Y2NbRu5B2 (P4/mbm) was studied in DFT-r2SCAN, where its absorption cross section per unit volume of a small sphere in water from 400 to 700 nm equals 8.9 μm²/μm³ and its absorption cross section per unit volume of a small sphere in water from 700 to 1350 nm equals 6.2 μm²/μm³. Within r2SCAN+U, KCrCl₂F (P4/mmm) is found to have a K 3p orbital occupancy per atom of 5.9, an occupied K 3p band center relative to the Fermi level of -14.78 eV, a Cr 3d orbital occupancy per atom of 4.4, an occupied Cr 3d band center relative to the Fermi level of -2.93 eV, a Cl 3p orbital occupancy per atom of 5.7 and an occupied Cl 3p band center relative to the Fermi level of -4.76 eV. MnIrSe₄ (P2/m) was studied in r2SCAN+rVV10, where its maximum sphere-projected spin moment equals 3.33 Bohr magnetons. Rb4SeS (P4/mmm) was studied in r2SCAN+rVV10, where its ab-plane effective electron mass equals 0.35 m_e and its electron m* (∥ c) equals 0.34 m_e. MnCoGa₂ (P4/mmm) was studied in DFT-r2SCAN, where its principal component of the electric field gradient at the manganese site equals 4.36 ×10²¹ V/m², its Mn quadrupolar asymmetry parameter ηQ equals 0.00, its magnitude of e²qQ/h at the Mn site equals 34.8 MHz, its Mn NQR frequency ν_NQR (highest line) equals 10.4 MHz, its principal component of the electric field gradient at the cobalt site equals 0.94 ×10²¹ V/m² and its Co quadrupolar asymmetry parameter ηQ equals 0.00. C₅H₈N₂ (P2₁/c) was studied in r2SCAN + SOC, where its spin-splitting energy ΔE (VB) equals 0.00 meV, its linear-in-k valence-band spin-splitting parameter equals 0.00 eV Å, its energy separation of the spin-split conduction bands equals 0.00 meV and its conduction band spin splitting parameter αc equals 0.00 eV Å. Within DFT-r2SCAN, Ni₅Sb (Cmmm) is found to have an average Bader charge of Ni of -0.07 e and an average Bader charge of Sb of 0.34 e. Within DFT-r2SCAN, Y₃Ag₃SbS₈ (R3̄m) is found to have an elastic constant C11 of 121 GPa, an elastic constant C12 of 46.6 GPa, an elastic constant C13 of 40.3 GPa, an elastic constant C33 of 71.2 GPa, an elastic constant C44 of 8.1 GPa and an elastic constant C14 of 2.4 GPa.